2H-silicon carbide (space group No. 186), (10-10) face, 10.7 Å film, hydrogen-capped | WC | electron affinity 2.29 eV